First-principles data

Crystal	Symmetry	System	Functional	Remark	Result
monoclinic hafnium oxide	-	carbon–tin complex (C_O–Sn_Hf)	HSE	the host may rearrange around C_O–Sn_Hf(+6); C_O–Sn_Hf(+6) may not be converged; shallow levels aren't counted	highest stable charge 6 e
Ga2MgSc2	P4/mbm	(110) surface, top layer half a plane of Mg, then Sc	r²SCAN	-	tensile surface stress averaged over directions 0.6 N/m